Task: estimate the r2SCAN+U result for YUCl6 (space group R-3).
Answer: n(Y 4d) per atom summed over filled states 1.5, n(U 6d) per atom summed over filled states 1.6, n(U 5f) per atom summed over filled states 3.2, occupied U 5f band centre relative to the VBM -0.07 eV, n(Cl 3p) per atom summed over filled states 5.4 and occupied Cl 3p band centre relative to the VBM -3.94 eV

Q: What does DFT (r2SCAN) give for monoclinic Ba8IrAg2Au (space group P2/m, #10)?
A: The unscreened plasma frequency is 1.93 eV, the RMS Fermi velocity is 3.23 ×10⁵ m/s, the product of resistivity and mean free path is 45.1 ×10⁻¹⁶ Ω m², the smallest principal plasma frequency is 1.73 eV, the maximum Drude plasma frequency is 2.10 eV and the figure of merit ρλ along the optimal transport axis is 37.8 ×10⁻¹⁶ Ω m².

Q: What does DFT (r2SCAN) give for tetragonal La2Ag4InGa3 (space group P-4m2, #115)?
A: The C_abs/V of a small sphere in water (400–700 nm) is 23 μm²/μm³ and the C_abs/V of a small sphere in water (700–1350 nm) is 6.1 μm²/μm³.

Q: What does DFT (r2SCAN) give for orthorhombic CaPt5Ge2 (space group Immm, #71)?
A: The mean atoms-in-molecules (AIM) basin volume for Ca is 13.3 Å3, the mean atoms-in-molecules (AIM) basin volume for Pt is 19.7 Å3 and the mean atoms-in-molecules (AIM) basin volume for Ge is 13.1 Å3.

Task: estimate the DFT (r2SCAN) result for orthorhombic Ag2Au8Si (space group Imm2, #44).
Answer: mean atoms-in-molecules (AIM) basin volume for Ag 15.4 Å3, mean atoms-in-molecules (AIM) basin volume for Au 19.3 Å3 and mean atoms-in-molecules (AIM) basin volume for Si 9.7 Å3

Q: What does DFT (r2SCAN) give for monoclinic BaAg2Bi2O6 (space group C2/m, #12)?
A: The elastic stiffness C11 is 112 GPa, the elastic stiffness C12 is 56.3 GPa, the elastic stiffness C13 is 32.2 GPa, the elastic stiffness C22 is 117 GPa, the elastic stiffness C23 is 42.8 GPa and the elastic stiffness C33 is 131 GPa.

Q: What does r2SCAN+U give for orthorhombic Cu3GeF8 (space group C222, #21)?
A: The copper 3d density of states at the Fermi energy per eV per copper atom is 1.44, the germanium 4s density of states at the Fermi energy per eV per germanium atom is 0.005, the germanium 4p density of states at the Fermi energy per eV per germanium atom is 0.003 and the fluorine 2p density of states at the Fermi energy per eV per fluorine atom is 0.11.

Q: What does r2SCAN+U+rVV10 give for monoclinic HgVBr2 (space group P2/c, #13)?
A: The formation enthalpy is -0.84 eV atom⁻¹.